First-principles data

Task: estimate the ωB97X-D3(BJ) result for the insertion channel of the gas-phase SiF2 + YCl3 reaction leading to Y(SiClF2)Cl2 (remark: the bond is only partly broken in the product).
Answer: Hirshfeld (stockholder) charge of yttrium in the product 0.69 e and Hirshfeld (stockholder) charge of silicon in the product 0.35 e